CHf6N2 [No. 162] by r²SCAN -> shear modulus 49 GPa, Young's modulus 135 GPa
B6Nb2Sc [No. 191] by r²SCAN -> shear modulus 229 GPa, Young's modulus 530 GPa
Ga4Ti2Zr [No. 139] by r²SCAN -> shear modulus 77 GPa, Young's modulus 191 GPa
ThNiAg [P-62m] by r²SCAN -> shear modulus 33 GPa, Young's modulus 90 GPa